Computed values

When GaIn3AlN5 in R3m (-0.75% uniaxial strain along [11-20]) is calculated with r²SCAN+D4, the E_strained − E_unstrained is 0.457 meV per atom and the axial stress under uniaxial loading (tensile positive) is -1.447 GPa.
We ran SevenNet-0 (machine-learned potential) on Mg2NiO3 in Immm, No. 71 and found that its cell volume per atom is 10 Å³ per atom.
When NaHfPO5 in C2/c is calculated with HSE, the calculated smallest direct gap is 6.460 eV.
When Ti3Rh2Cu2Al in Pmm2, No. 25 (+2.4% biaxial strain in the (001) plane, other dimensions held) is calculated with LAK, the N(E) within ~0.2 eV of EF is 0.827 states/eV per atom.
We ran r²SCAN on In6N3As2Sb in Cm and found that its cell volume per atom is 22 Å³ per atom.
We ran r²SCAN on Y4CuZnGa2 in R-3m and found that its cell volume per atom is 22 Å³ per atom.
When IrCo4Ni2 in R3m, No. 160 (-3% biaxial strain in the (0001) plane) is calculated with BEEF-vdW, the net magnetic moment μ is 1.2 μ_B/atom.
When ScP in P63/mmc, No. 194 (started as wurtzite) is calculated with RPA@r²SCAN, the energy relative to the NiAs-type phase is 159.4 meV per atom.
We ran HSE on SrHfS3 in I4/mcm, No. 140 and found that its ΔHf is -1.9 eV/atom.
We ran MACE-MPA-0 (machine-learned potential) on MgTlO6Br in P-31m, No. 162 and found that its cell volume per atom is 13 Å³ per atom.
When Y4AgZn in P4/mmm is calculated with SCAN, the N(E) within ~0.2 eV of EF is 1.288 states/eV per atom.
When Mg2Cd4Se4TeS in Cm, No. 8 is calculated with GGA-PBEsol, the ρ is 4.828 g/cm3, the average nearest-neighbor distance is 2.567 Å, the a-axis lattice constant is 7.423 Å, the b is 12.87 Å, the c is 7.421 Å and the β (conventional cell) is 109.0 °.
When SnPbGe4Si10 in Amm2 is calculated with GGA-PBEsol (remark: doubtful: the gap is so narrow that the bands may be inverted), the mh* (harmonic average over directions) is 0.137 m0.
When CoFe4Ni3 in C2, No. 5 is calculated with PET-OMat-S (machine-learned potential) (remark: without LO-TO splitting), the top zone-centre optical mode is 288 cm-1.
When wurtzite CdSe in P63mc, No. 186 is calculated with DD-r²SCANH, the calculated band-gap energy is 1.9 eV. Experimentally, it has a band gap of 1.74 eV (α, 298 K).
We ran r²SCAN on BaSr2Cu4 in Immm, No. 71 and found that its ΔHf is 0.0 eV/atom.